compound, symmetry, case, theory, remark, result
"hydroxyl-terminated α-Al₂O₃(0001), 15.3 bridging OH per nm²", -, "reaction O-H* + O-SiH3* → (O)2SiH2* + H2 (later ligand exchange; following O-H* + SiH3(NiPr2) → O-SiH3* + HNiPr2; the grafted Si is bonded to one O of the surface), 1.37 nm² cell", transition-state theory on r2SCAN+rVV10, this method missed its lab check on barriers, base-10 logarithm of the barrier-crossing rate constant in s⁻¹ at 100 °C -4.7; base-10 logarithm of the barrier-crossing rate constant in s⁻¹ at 200 °C -1.1; base-10 logarithm of the barrier-crossing rate constant in s⁻¹ at 300 °C 1.2; base-10 logarithm of the barrier-crossing rate constant in s⁻¹ at 400 °C 2.8
intermediate in the aqueous oxidation of the Si-Si bond of Si(SiH3)(OH)F-SiH3 (a cluster model of silicon) by HO2⁻, -, "3 further explicit waters, etchant at 1 mol/L, multistep oxidation; at this point: adduct", B3LYP-D4/C-PCM, -, d(Si–Si) for the bond to the leaving group 2.368 angstrom
phenol adsorbed on bare RuAl(110), -, "coverage 1.00 per nm², intact", rev-vdW-DF2, the same calculation in r2SCAN+rVV10 missed its lab check, binding energy to the surface (negative if bound) -1.65 eV
Rh(111) with adsorbed SiHCl₂, -, -, optB88-vdW//rev-vdW-DF2, the same calculation in rev-vdW-DF2 missed its lab check, "energy of formation from HCl(g), SiH₄(g) and H₂(g) -3.36 eV"
amorphous InGaZnO₄ with 6.9 OH/nm², -, "reaction O-H* + O-SiCl3* → (O)2SiCl2* + HCl (later ligand exchange; following O-H* + SiCl4 → O-SiCl3* + HCl; the grafted Si is bonded to one O of the surface), 1.16 nm² cell", RPBE//r2SCAN+rVV10, not checked against measurements; may be largely strain; one patch of a glass that a learned potential made, ΔE_rxn (separated products) 0.08 eV; reaction energy with products still adsorbed -0.04 eV; desorption energy of the gaseous product 0.12 eV
"methylated amorphous SiO₂ as a model for SiOCH, with 2.8 Si–CH₃ nm⁻² and 1.4 OH nm⁻²", -, "reaction O-H* + TaCl5 → O-TaCl4* + HCl, 1.45 nm² cell, gas at 10 Pa", transition-state theory on ωB97M-V//r2SCAN+rVV10, r2SCAN+rVV10 missed its lab check on sticking probabilities; one patch of a glass that a learned potential made; the slab may have a lower form, "log10 of the net rate per site in s⁻¹ at 150 °C, for this reaction in the absence of competing ones 3.2; log10 of the net rate per site in s⁻¹ at 250 °C, for this reaction in the absence of competing ones 2.4; log10 of the net rate per site in s⁻¹ at 350 °C, for this reaction in the absence of competing ones 1.9; log10 of the net rate per site in s⁻¹ at 450 °C, for this reaction in the absence of competing ones 1.5"
an isolated pair of neutral C and Kr atoms, -, "lowest electronic state found, classical scattering by the repulsive part of the potential, by centre-of-mass energy", scalar-relativistic PBE0, not checked against measurements, momentum-transfer cross section at 100 eV 2.58 Å²; momentum-transfer cross section at 300 eV 1.43 Å²; momentum-transfer cross section at 1000 eV 0.632 Å²; momentum-transfer cross section at 3000 eV 0.267 Å²
Mo, "Im3̄m, No. 229", Bi_Mo, PBEsol + defect scattering theory, -, residual resistivity per atomic percent in the dilute limit 6.89 μΩ cm per at.%
an O vacancy in amorphous In-Ga-Zn oxide (In:Ga:Zn = 1:3:6), -, 154-atom sample no. 7, r2SCAN + transition-state theory, a learned potential made the glass; not checked against measurements, "Ea(D) of the defect (q = +2, 100–400 °C) 1.87 eV; log10 D0 (cm²/s), q = +2, 100–400 °C -2.2"
AbA BcB CaC BcB stacked WSe₂ multilayer (layer number N = 4), -, "sites lettered from the bottom, anions in capitals", r2SCAN+rVV10, -, cell parameter a (kept at the isolated-layer value) 3.303 angstrom; dipole potential step (upper vacuum relative to lower vacuum) -48.3 mV; out-of-plane dipole moment per unit area P_2D (positive upward) -0.428 pC/m
the gas-phase dissociation SbHF2 → SbF2 + H, -, -, r2SCAN-D4//ωB97X-D3(BJ), not checked against measurements, ΔE_diss(0 K) 2.63 eV
wet-etch step in which H₃PO₄ in water breaks the In-P bond of the InP cluster model InCl₂(H₂O)-PH₂, -, "3 further explicit waters, etchant at 1 mol/L, a path on which the metal first binds the new group", ωB97M-V/SMD//B3LYP-D4, this method missed its lab check; includes the metal's uptake of water; the metal may hold too few waters, "electronic complexation energy (reactant complex minus separated reactants) -50.8 kJ/mol; electronic energy change from the separated reactants to the first transition state (forming the In-O bond) -38.4 kJ/mol; ΔE_elec(separated reactants → IM1, bond unbroken, new metal-bound group other than H2O) -69.0 kJ/mol; electronic energy change from the isolated reactants to transition state 2 (2 transfers of hydrogen) -2.5 kJ/mol; electronic energy ΔE of intermediate 2 measured from the isolated reactants, with the bond retained and a new non-aqua ligand on the metal -83.9 kJ/mol; E_elec(TS3, In–P cleavage) − ΣE_elec(isolated reactants) -55.8 kJ/mol"
tungstenite (WS₂), "P6₃/mmc, No. 194", Pdᵢ, DD-RSH-CAM, -, "shortest Pd–S separation, defect charge 0 2.20 angstrom"
SiGe, F-43m, "recoiling Ge atom, bonded to 4 Si, 144-atom cell at 0 K, kicked about 3° off [100], 52° from pointing at a bonded neighbour, on a line that passes 1.8 Å from the Si atom 4.2 Å ahead", r2SCAN molecular dynamics, -, maximum excursion d_max of the primary knock-on atom (PKA) following a recoil of 17.2 eV 5.68 angstrom
Si, -, "Be_Si, charge -2, Td symmetry, local vibrational mode: the only one, 3-fold degenerate", PBEsol at r2SCAN's lattice, -, harmonic frequency calculated in the 64-atom host supercell with one k-point 610 cm^-1
L12 NaPb₃, -, -, PBEsol + Boltzmann transport with electron-phonon scattering, the same calculation in r2SCAN missed its lab check on Hall coefficients for a constant mean free path, initial slope dρ_H/dB of the ordinary Hall resistivity at 295 K (negative if electron-like) -0.594 ×10⁻¹⁰ m³/C; 295 K carrier Hall mobility (phonon scattering only) 2.6 cm2/V·s
"W-doped β-Ga₂O₃ (C2/m, 4.17% of Ga sites substituted, 1.6×10²¹ cm⁻³)", -, "periodic array of neutral dopants, site beside 6 O, at the undoped r2SCAN lattice, site symmetry m, no spin-orbit coupling", HSE06 on r2SCAN geometries, not checked against measurements, "ΔE_VBM (doped minus undoped, host cores aligned) -0.030 eV; spectral weight retained by the valence band edge 98 %; projection of the VBM state onto W 0.1 %; Ev(minority spin) − Ev(majority spin) 0.032 eV; dopant-induced CB edge shift (host-core reference) 0.120 eV; conduction-band-edge spectral weight after doping 93 %"
single gas-phase pair of neutral F and Rb atoms, -, "lowest electronic state found, classical scattering by the repulsive part of the potential, Rb striking F at rest, by laboratory energy", scalar-relativistic r2SCAN, not checked against measurements, Sn(E = 550 eV) 452 eV Å²; Sn(E = 1650 eV) 816 eV Å²; Sn(E = 5499 eV) 1330 eV Å²; Sn(E = 16496 eV) 1780 eV Å²
substitutional defect Ir_Pt in an unsupported 1T-PtS₂ sheet one monolayer thick, -, -, HSE06, "such sites, shapes and spins missed their lab check", "spin magnetic moment per supercell, charge state +1 2 μB; distance from Ir to the nearest S atom, charge state q = +1 2.30 angstrom; net Bader charge of Ir in the +1 charge state 0.71 e; spin magnetic moment per supercell, charge state 0 1 μB; distance from Ir to the nearest S atom, charge state q = 0 2.36 angstrom; net Bader charge of Ir in the 0 charge state 0.75 e"
gas-phase reaction BCl3(OMe2) → BCl3 + Me2O, -, -, a collision-limit estimate on PBE0-D3(BJ), not checked against measurements; at the collision or kT/h limit, log10 of the upper-bound first-order rate constant (s⁻¹) in the high-pressure limit at 200 °C 13.0
unsupported 5-cation-layer ZrO₂ (1̄11) slab cleaved from the monoclinic P21/c phase, -, with 4 × (O replaced by NH) on each face per 44 Å² cell, r2SCAN on r2SCAN+rVV10 geometries, not checked against measurements, "γ_surf (mean of both faces, relative to the crystal and free NH3 and H2O at 0 K) 2.8 J/m^2; relative energy (references: monoclinic P21/c bulk, free NH₃ and free H₂O, 0 K) 789.0 meV per cation; reaction energy relative to the bare film per O replaced by NH, with NH₃ consumed and H₂O released (negative if favorable) 1.183 eV"
zinc-blende BP, -, "boron vacancies, charge -3, no free-carrier scattering", PBEsol (partly with r2SCAN force constants) + T-matrix and Boltzmann transport, "the same calculation in r2SCAN missed its lab check on dopants that give free carriers; from a small supercell, whose images affect the defect strongly; a lower structure may have been missed; this charge state may not be the stable one", defect density required to reduce the lattice thermal conductivity by 10% at 300 K 1.8e+18 per cm³; defect density required to reduce the lattice thermal conductivity by 50% at 300 K 3.3e+19 per cm³
amorphous oxide of In and Ga in the atomic ratio 3:1, -, "O atom (bonded to 4 In; 3.11 Å from the defect) at an O vacancy holding one H (charge +1; as H on metal; the missing O was bonded to 4 In; nearest metals In at 2.1 Å, In at 2.2 Å, In at 2.3 Å, In at 3.0 Å and Ga at 3.3 Å)", HSE06 on r2SCAN geometries, such values missed their lab check; a learned potential made the glass, oxygen-17 quadrupolar coupling C_Q 1.84 MHz
adsorbate-free Ta (110) facet, -, "surface Ta atom (bonded to 10 Ta, and to 2 C and 2 O of the adsorbate; level with the adsorbate-free surface's top heavy atom) beside the adsorbed product of the step Ru(dmbd)(CO)3 → Ru(dmbd)(CO)2* + CO* (dmbd = 2,3-dimethylbutadiene), coverage 0.81 per nm²", r2SCAN+rVV10, the product may have lower forms, minimum Ta–Ta bond length 2.81 angstrom; max. Ta-Ta bond distance 3.30 angstrom; distance from surface Ta to the bonded C atom of the adsorbate 2.19 angstrom; shortest Ta(surface)–O(adsorbate) bond length 2.29 angstrom; maximum Ta–O bond distance to the adsorbate 2.31 angstrom